Cs2MgGeTe2Se2 (Cc, No. 9) was studied in HSE06+D3, where its magnetic moment per atom equals 0.00 μB/atom.

YThAsTe2 (P2_1/m, No. 11) was studied in r2SCAN+rVV10, where its magnetic moment per atom equals 0.00 μB/atom.

CsPd3PtTe2 (Amm2) was studied in r²SCAN, where its magnetic moment per atom equals 0.00 μB/atom.

Within r²SCAN, BiScO4 (I4_1md, No. 109) is found to have a magnetic moment per atom of 0.00 μB/atom.

Within r2SCAN+U, NiAl3V4O16 (P-1, No. 2) (remark: the magnetic order is undecided) is found to have a magnetic moment per atom of 0.04 μB/atom.

Cs2CuSc3Se6 (P321, No. 150) was studied in r2SCAN+rVV10, where its magnetic moment per atom equals 0.00 μB/atom.

Ba4AcAsS4 (I4/m) was studied in r2SCAN+rVV10, where its magnetic moment per atom equals 0.00 μB/atom.

Within r²SCAN, Ba2Y2(CN2)5 (C2/m, No. 12) is found to have a magnetic moment per atom of 0.00 μB/atom.